Task: estimate the r2SCAN meta-GGA result for orthorhombic Ba₂ErCu₃O₇.
Answer: ρλ along the worst axis 316 ×10⁻¹⁶ Ω m²

Task: estimate the r²SCAN shifted to the HSE06 gap result for La₃NpO₆Cl₃ [P6₃/m].
Answer: refractive index perpendicular to the c axis at 589 nm 2.11 and refractive index along the c axis at 589 nm 2.18

Q: What does r²SCAN+rVV10 give for AuAlS₂ [C2/c]?
A: The convex hull distance ΔE_hull is 159 meV/atom, the cohesive energy per atom is 4.12 eV/atom, the crystallographic density Dx is 4.75 g/cm^3 and the formation energy with SOC is -0.675 eV/atom.

Q: What does HSE06 hybrid DFT give for Ca₁₃Y₆F₄₃ [R3]?
A: The computed Eg^dir is 2.42 eV.

Task: estimate the r²SCAN+rVV10 result for C16H20NiO10 [P-1].
Answer: Ni-site Vzz 2.36 ×10²¹ V/m², electric field gradient asymmetry η at the nickel nucleus 0.50, Ni NQCC (absolute value) 9.24 MHz and highest ν_NQR(Ni) 4.81 MHz

Task: estimate the r²SCAN shifted to the HSE06 gap result for NaUVO₆ [P2₁/c].
Answer: refractive index (589 nm, 40° from c) 2.01, refractive index at 589 nm for light polarized along b 2.04 and RI at 589 nm (vibration direction 32° from a) 2.08

Task: estimate the r2SCAN meta-GGA result for Ti₄AuGeC₂ [P6̄m2].
Answer: spectral reflectance R(λ) at 450 nm 45 %, spectral reflectance R(λ) at 550 nm 52 %, spectral reflectance R(λ) at 633 nm 46 % and spectral reflectance R(λ) at 650 nm 47 %

Q: What does r2SCAN meta-GGA give for Np₂N [P3̄m1]?
A: The average QTAIM atomic volume of Np is 16.2 Å3 and the average QTAIM atomic volume of N is 10.8 Å3.